{"formula": "monoclinic Zn3Au2Sc2", "sg": "C2/m", "case": "(100) surface plane, slab thickness = 4.4 Å", "xc": "r²SCAN", "mean nearest-neighbour distance [Å]": 2.570, "film thickness measured between the outermost atomic centers [Å]": 2.964, "smallest interatomic separation [Å]": 2.521}
{"formula": "Ba2CaWO6", "sg": "Fm-3m", "case": "(110) surface, 11.8 Å film", "xc": "HSE", "mean nearest-neighbour distance [Å]": 2.112, "film thickness measured between the outermost atomic centers [Å]": 11.22, "smallest interatomic separation [Å]": 1.792}
{"formula": "rhombohedral Y2CBr2", "sg": "R-3m", "case": "free-standing 2D crystal, layer count 2", "xc": "HSE06+D3", "mean nearest-neighbour distance [Å]": 2.675, "thickness excluding van der Waals radii [Å]": 16.39, "average interlayer spacing [Å]": 9.905}
{"formula": "tetragonal Re4YSi2", "sg": "P42/mnm", "case": "(001) surface plane, slab thickness = 6.2 Å", "xc": "r²SCAN", "mean nearest-neighbour distance [Å]": 2.504, "film thickness measured between the outermost atomic centers [Å]": 4.324, "smallest interatomic separation [Å]": 2.382}
{"formula": "rhombohedral GaHgSbTe", "sg": "R3m", "case": "(11-20) surface plane, slab thickness = 8.9 Å", "xc": "r²SCAN", "mean nearest-neighbour distance [Å]": 2.664, "film thickness measured between the outermost atomic centers [Å]": 7.386, "smallest interatomic separation [Å]": 2.598}
{"formula": "tetragonal Rh5ZrSc4", "sg": "P4/mmm", "case": "(110) surface plane, slab thickness = 6.8 Å", "xc": "r²SCAN", "mean nearest-neighbour distance [Å]": 2.726, "film thickness measured between the outermost atomic centers [Å]": 4.720, "smallest interatomic separation [Å]": 2.657}
{"formula": "Ba2SrIn2As4", "sg": "C2/m", "case": "(010) surface, 4.3 Å film", "xc": "GGA-PBEsol", "mean nearest-neighbour distance [Å]": 2.733, "film thickness measured between the outermost atomic centers [Å]": 2.594, "smallest interatomic separation [Å]": 2.372}
{"formula": "tetragonal ordered In0.6Ga0.4Te", "sg": "I4/mmm", "case": "(001) surface plane, slab thickness = 15.0 Å", "xc": "r²SCAN", "mean nearest-neighbour distance [Å]": 3.020, "film thickness measured between the outermost atomic centers [Å]": 12.59, "smallest interatomic separation [Å]": 2.946}
{"formula": "monoclinic bismuth selenide", "sg": "P21/m", "case": "(100) surface plane, slab thickness = 21.7 Å", "xc": "HSE", "mean nearest-neighbour distance [Å]": 2.796, "film thickness measured between the outermost atomic centers [Å]": 21.17, "smallest interatomic separation [Å]": 2.701}
{"formula": "tetragonal Mo4W2Nb", "sg": "I4mm", "case": "(100) surface plane, slab thickness = 7.9 Å", "xc": "r²SCAN", "mean nearest-neighbour distance [Å]": 2.642, "film thickness measured between the outermost atomic centers [Å]": 6.237, "smallest interatomic separation [Å]": 2.547}